The etch step (*C)2CH2 + H(g) → (*C)CH3 + *C• (H• breaking the C-C back bond; once the site has reacted with 1 H2) on diamond(100)-(2×1), with one H on each dimer atom (1.01 nm² cell) was studied in HSE06-D3(BJ)//r²SCAN+rVV10 (remark: not checked against measurements), where its energy of adsorption before the reaction step (negative if bound) equals -0.03 eV and its product energy with respect to the separated reactants equals 0.07 eV.
Within rev-vdW-DF2//r²SCAN+rVV10, the reaction O-H* + Si(NMe2)4 → O-Si(NMe2)3* + HNMe2 (first ligand exchange) on α-cristobalite SiO2(101) slab with 4.9 single Si–OH groups per square nanometer of surface (simulation box cross-sectional area: 1.63 nm2) (remark: not checked against measurements) is found to have an energy change on reactant adsorption (adsorbed minus separated) of -0.90 eV, a reaction energy from separated reactants to separated products of -1.19 eV, an energy of reaction ΔE_r at the most favourable site studied (reactants and products both separated) of -1.28 eV, a reaction energy from isolated reactants to adsorbed products (before desorption) of -1.47 eV and a desorption energy of the gas-phase product of 0.28 eV.
Within RPBE//r²SCAN+rVV10, the reaction NH3 → NH2* + H* (dissociative adsorption) on bare Pd(111) (1.05 nm² cell) (remark: not checked against measurements; its electronic state is in doubt) is found to have an energy of adsorption before reaction, with negative values for bound states of -0.43 eV and an E_rxn (product vs. separated reactants) of 0.19 eV.
The etch step (*Ge)2(*GeI)GeI + H2O(g) → (*Ge)2(*GeI)Ge(OH) + HI(g) (H2O replacing I) on Ge(100)-(2×1), with one I on each dimer atom (1.28 nm² cell) was studied in r²SCAN+rVV10 (remark: not checked against measurements), where its energy change on adsorption of the intact reactant (negative if bound) equals -0.32 eV, its reaction energy from separated reactants to separated products equals 0.67 eV, its reaction energy from separated reactants to adsorbed products equals 0.32 eV and its desorption energy of the gas-phase product equals 0.35 eV.